Calculated properties

[vdW-DF-cx] SrSeO3(100) slab (space group Pnma), 6.2 Å film: E_vac − E_VBM = 5.43 eV
[r2SCAN meta-GGA] La2AlSi(010) slab (space group Amm2), 11.2 Å film: DOS within ~0.2 eV of EF = 0.984 states/eV per atom
[HSEsol] Zr2Ta3Ge4(010) slab (space group P21/c), 13.9 Å film: DOS within ~0.2 eV of EF = 0.312 states/eV per atom
[DFT (PBEsol)] Al2NP (space group P-4m2), neutral interstitial Cu, 32-atom cell, from the pure elements: energy of formation = 1.03 eV
[r2SCAN+rVV10] BaPbSn2O6 (space group Pmm2), K on the Ba site, 1 in 4 (remark: doubtful): net spin magnetization integrated over the cell = 0.051 Bohr magnetons, largest local spin magnetic moment μ_spin = 0.041 Bohr magnetons
[DFT-LDA] Au6Zn8Sn (space group R-3), Ga substituting for Zn (6-fold site), 1 in 16 (remark: doubtful): DOS within ~0.4 eV of EF = 0.244 states/eV per atom
[DFT (PBEsol)] ScIr2NiB (space group P4/mmm), neutral B-on-Ni antisite defect, 30-atom cell, from the pure elements: energy of formation = 0.22 eV
[DFT (PBEsol)] Cs2AcYTe4 (space group Imm2): formation enthalpy = -1.42 eV atom⁻¹
[rSCAN] La2O3 (space group C2/m), F on the O site (6-fold site), under -1% of biaxial strain in the (11-20) plane, 1 in 18 (remark: doubtful): net spin magnetization integrated over the cell = 0.001 Bohr magnetons, largest local spin magnetic moment μ_spin = 0.000 Bohr magnetons
[MACE-MPA-0 (machine-learned potential)] CoOs3Ga (space group Cm): V/N = 13.4 A^3/atom
[HISS] KCuS(001) slab (space group Pnma), 12.4 Å film (remark: doubtful: it includes the strain energy of another functional's geometry): E_surf = 0.38 J/m2
[r2SCAN meta-GGA] TlSe-type InGaSe2 (space group I4/mcm), neutral interstitial He, 32-atom cell, from the pure elements: energy of formation = 0.86 eV
[DFT (PBEsol)] Sr6PdNi (space group P-31c), neutral missing Sr atom, 32-atom cell: average nearest-neighbor outward relaxation at the defect site = 0.026 Å, largest displacement magnitude among host-lattice atoms = 0.210 Å
[rSCAN] corundum-type Ti2O3 (space group R-3c), Au substituting for Ti, 25% Au: DOS within ~0.4 eV of EF = 0.669 states/eV per atom
[r2SCAN+D4] Hg3Se2Te (space group Cc), Sb substituting for Te, 1 in 6 (remark: doubtful: it includes the strain energy of another functional's geometry): energy of substitution = 1.07 eV
[HSE06 hybrid DFT] Li3NbO4(100) slab (space group I4/mmm), 4.1 Å film: electron affinity = 1.76 eV